DFT results

- hexagonal hafnium diboride (HfB2) in P6/mmm, no. 191, interstitial F (F_{i}) diffusion, at the highest-energy saddle point for 3D diffusion, F coordinated by 2 B: r2SCAN meta-GGA minimum F-B distance 1.48 Å, F offset from the nearest ideal B position 1.02 Å, F hop length 3.48 Å